{"formula": "clean (100) surface of MgO", "case": "C atom (bonded to 3 H and N; one of 4 alike) of intact adsorbed W(NtBu)2(NMe2)2, coverage 0.57 per nm²", "xc": "PBEsol ΔSCF on r²SCAN+rVV10 geometries", "remark": "its lab check passed, but had no case like this", "core-level C 1s binding energy (from the vacuum level of the adsorbate-free surface, calibrated to one measured line) [eV]": 289.75}
{"formula": "initially bare Cu(111), then modified (added O: 9.1 per nm²)", "case": "recoil ejection of O from the surface, kick along the outward normal to the O atom, which has 4 O-Cu bonds to the surface and lies 1.45 Å below the highest atom, 0.66 nm² cell at 0 K", "xc": "RPBE on r²SCAN geometries", "remark": "the same calculation in r2SCAN missed its lab check on differences between elements' cohesive energies", "frozen-atom removal energy (to take neutral O far away with every atom frozen) [eV]": 5.21}
{"formula": "Hf(N(CH3)2)4 adsorbed on Si-terminated HfSi(210) (axes b < c < a)", "xc": "rev-vdW-DF2", "shortest bond from adsorbate Hf to surface Si [Å]": 2.87, "shortest bond from adsorbate Hf to surface Hf [Å]": 3.44, "shortest bond from adsorbate N to surface Hf [Å]": 2.30, "shortest bond from adsorbate C to surface Hf [Å]": 2.85, "shortest bond from adsorbate H to surface Hf [Å]": 2.34, "longest Hf-N bond length within the adsorbate [Å]": 2.34}
{"formula": "non-crystalline GeO2", "case": "one NH3 molecule, at one cell's lowest site, centred 2.58 Å from the nearest atom of the undisturbed glass, closest contact N to Ge 2.02 Å", "xc": "PBE0-D3(BJ) on r²SCAN+rVV10 geometries", "remark": "not checked against measurements; a learned potential made the glass", "solution energy (from the free gas, negative if bound) [eV]": -1.75}
{"formula": "amorphous In-Zn oxide (In:Zn = 1:1)", "case": "O atom (neighbours In at 2.08 Å (which has 6 O), In at 2.15 Å (6 O), In at 2.17 Å (6 O), In at 2.59 Å (6 O)), defect-free, quenched sample 5, 1 eV broadening, energy scale calibrated to ZnO's measured peak", "xc": "LAK with a full core hole on r²SCAN geometries", "remark": "not checked against measurements; a learned potential made the glass", "peak cross-section of the O K-edge absorption (1st of 4 peaks) [Mb]": 0.75, "peak cross-section of the O K-edge absorption (2nd of 4 peaks) [Mb]": 0.87, "peak cross-section of the O K-edge absorption (3rd of 4 peaks) [Mb]": 0.31, "peak cross-section of the O K-edge absorption (4th of 4 peaks) [Mb]": 0.34}
{"formula": "a shorted capacitor of wurtzite Al0.86B0.14N (0001) between W(111) electrodes", "case": "8 cation planes thick, ordered alloy with zigzag chains of the rarer cation, bcc W strained to fit the film, abrupt single-domain model", "xc": "PBEsol with a finer k-mesh on r²SCAN+rVV10 geometries", "remark": "the same calculation in HSE06 missed its lab check", "electron barrier (interface that the polarization points away from) [eV]": 2.54, "electron barrier (interface that the polarization points toward) [eV]": 1.92, "hole barrier (interface that the polarization points away from) [eV]": 1.84, "hole barrier (interface that the polarization points toward) [eV]": 2.46}
{"formula": "reaction HCOOH* → HCO* + OH* on Mo(110) precovered with 1.1 PhMe per nm²", "case": "1.75 nm² cell", "xc": "optB88-vdW//rev-vdW-DF2", "remark": "the same calculation in rev-vdW-DF2 missed its lab check on clean surfaces' barriers; the clean surface's cell may differ in width", "energy of the transition state less that on the clean surface, both relative to the gas [eV]": 0.09}
{"formula": "α-cristobalite SiO2(101) slab bearing 4.9 single silanols (≡Si-OH) per square nanometer of surface", "case": "band of the rock of OH2 bonded to La (mixed with the wag of OH2 bonded to La; one mode per cell) at the reacting site before the step La-O-H* + HfCl4 → La-O-HfCl3* + HCl (earlier: LaCp3 binds at O-H and loses Cp as CpH, then H2O replaces the grafted group's Cp with OH, releasing CpH (twice)), 1.6 nm² cell", "xc": "r²SCAN+rVV10", "remark": "other bonds also changed, which the equation doesn't show; less sure, as it couples to atoms that were held", "share of the named motion in the band [%]": 42}
{"formula": "bixbyite In2O3", "sg": "Ia-3", "case": "Mg dopant on an In site paired with a Mg dopant on an In site, charge -1, spin 1/2, on the In site with 6 O at a mean 2.18 Å and the In site with 6 O at a mean 2.19 Å, about C1 symmetry, nucleus: Mg with 6 O at 2.12 to 2.26 Å, part of the defect, 2.26 Å from the atom with the most spin", "xc": "PBEsol on HSE06 geometries", "remark": "this charge is never the stable one; the isotropic part lacks core polarization", "isotropic ²⁵Mg hyperfine coupling a [MHz]": 1.73, "axial ²⁵Mg hyperfine coupling b (A∥ = a + 2b) [MHz]": -0.15}
{"formula": "borosilicate glass with four B to 15 Si (modelled as Si30B8O72)", "case": "reaction B-O + HCl → B-Cl + H-O of one molecule with one B-O bond, at one 1.37 Å bond picked as typical, with the attacked B bonded to 3 O, and the leaving O to 1 B and 1 Si at an angle of 131° to the bond", "xc": "rev-vdW-DF2 on r²SCAN+rVV10 geometries", "remark": "the same calculation in r2SCAN+rVV10 missed its lab check on reaction energies; the glass is a bond-switching model", "reaction energy (from the free gas and the empty glass, negative if favourable) [eV]": 0.60}
{"formula": "α-Al2O3", "case": "Ge dopant on an Al site paired with a Hf dopant on an Al site, in its lowest form at each charge", "xc": "DD-r²SCAN", "remark": "not checked against measurements", "relaxation volume (charge 0) [Å³]": 19.4, "slope of the formation energy with tensile biaxial strain in the (001) plane (charge 0) [meV/%]": -583, "slope of the formation energy with tensile strain under uniaxial stress along [100] (charge 0) [meV/%]": -206}
{"formula": "Ta(CH3)Cl2* → TaCl2* + CH3* on the N-terminated ε-TaN(10-11) surface", "xc": "r²SCAN+rVV10//rev-vdW-DF2", "remark": "this method puts whole depositions too far uphill", "reaction energy (each species adsorbed separately) [eV]": -0.17}